DFT results

According to DFT-r2SCAN, BaY₄Zn₅ (space group P4/mmm, No. 123) (remark: metallic, and in good metals electrons carry most of the heat) has a Pugh's ductility index (B/G) of 1.75, a longitudinal sound velocity of 4.10 km s⁻¹, a transverse acoustic velocity of 2.34 km s⁻¹, an average speed of sound of 2.60 km s⁻¹, a Debye temperature of 267 K and a κ_ph,min of 0.58 W/mK.

According to r²SCAN shifted to the HSE06 gap, MgAl2TeO6 (space group C2/c) has a refractive index n_b at 589 nm of 1.89, an index of refraction at 589 nm along a principal axis tilted 3° from a of 1.96 and a principal refractive index at 589 nm (axis nearly normal to the ab plane) of 1.99.

At the DFT-r2SCAN level, La3Co2Si2N3 (space group I4/mmm) shows a second-order elastic constant C11 of 238 GPa, a second-order elastic constant C12 of 104 GPa, a second-order elastic constant C13 of 95.7 GPa, a second-order elastic constant C33 of 300 GPa, a second-order elastic constant C44 of 78.2 GPa and a second-order elastic constant C66 of 92.6 GPa.

At the r²SCAN+U level, Ba₄Bi₃NiO₁₂ (space group Im3̄m, No. 229) shows a K_0 of 122 GPa.

At the DFT-r2SCAN level, Cu₅ZnP (space group P4/mmm, No. 123) shows a second-order elastic constant C11 of 208 GPa, a second-order elastic constant C12 of 83.3 GPa, a second-order elastic constant C13 of 123 GPa, a second-order elastic constant C33 of 171 GPa, a second-order elastic constant C44 of 65.6 GPa and a second-order elastic constant C66 of 43.7 GPa.

According to r²SCAN+U+rVV10, KTl₃Mn₂Cl₉ (space group P3̄m1, No. 164) has an EFG V_zz (K) of -2.20 ×10²¹ V/m², a potassium electric field gradient (EFG) asymmetry parameter of 0.00, a K quadrupolar coupling constant C_Q (absolute value) of 3.21 MHz, a max. NQR freq. (K) of 1.60 MHz, an EFG V_zz (Mn) of 1.22 ×10²¹ V/m² and a manganese electric field gradient (EFG) asymmetry parameter of 0.00.

According to r²SCAN+rVV10, C₈H₁₀CdClN₅O₂S₂ (space group P2₁, No. 4) has a N 2p orbital occupancy per atom of 3.9, a centre of gravity of the occupied N 2p states with respect to the top of the valence band of -5.75 eV, a H 1s orbital occupancy per atom of 0.5, a centre of gravity of the occupied H 1s states with respect to the top of the valence band of -7.53 eV, a S 3p orbital occupancy per atom of 3.8 and a centre of gravity of the occupied S 3p states with respect to the top of the valence band of -4.27 eV.

According to DFT-HSE06, CoMn₃O₈ (space group R3̄m, No. 166) has a theoretical band gap E_g of 2.65 eV.